DFT results

When a (010) slab of La6CO5 (C2/m) (slab thickness = 10.9 Å) is calculated with GGA-PBEsol, the work function is 2.47 eV. We ran GGA-PBEsol on a Pb-for-Sb substitution (Pb_Sb) (6-fold site) in LaSb5O12 (R-3m) (on 1 of 10 sublattice sites) and found that its calculated width of the largest electronic gap close to E_F is 2.602 eV and its calculated energy of the lowest unoccupied state relative to the highest occupied state is 0.000 eV. When a (100) slab of BaCaSb (P4/nmm) (slab thickness = 7.4 Å) is calculated with MACE-MPA-0 (machine-learned potential), the surface energy γ is 0.40 J m-2. We ran PET-OMat-S (machine-learned potential) on HfPtSi2 (Pmn2_1) and found that its lowest optical-branch frequency at the BZ center (negative for an imaginary mode) is 73.11 cm⁻¹. We ran r²SCAN+D3(BJ)+SOC on a Sb-for-Te substitution (Sb_Te) (site 1 of 2) in Pt4S3Se3Te2 (P1) (on 1 of 4 sublattice sites) and found that its density of states within about 0.4 eV of the Fermi energy is 0.285 states/eV per atom. When a (100) slab of Mg4LaIr2 (P4_2/mnm) (slab thickness = 8.4 Å) is calculated with r²SCAN, the calculated electronic band gap is 0.00 eV. When Ti3Ru4Zn (R-3m) is calculated with PET-MAD-S 1.6 (machine-learned potential), the E_f is -0.70 eV/atom. We ran HSEsol on the (100) surface of Mg2HgZnSe4 (I-42m) (5.9 Å film) and found that its calculated electronic band gap is 1.46 eV.